[r2SCAN meta-GGA] Ru₂B (Pnnm, #58): formation energy = -0.01 eV/atom
[PBEsol+D3] BaCuAl₃ (I4mm, #107): density of states within about 0.2 eV of the Fermi level = 0.457 states/eV per atom